zincblende SiGe, Ni_Si, an ordered alloy, charge -2, spin 1, about C3v symmetry, nucleus: Ni with 4 Ge at 2.33 Å, part of the defect and with the most spin / r2SCAN on HSE06 geometries (remark: transition-metal guests' couplings missed their lab check; the orbital term is left out, and may be large) / dipolar hyperfine parameter T for ⁶¹Ni (A∥ = A_iso + 2T): 11.5 MHz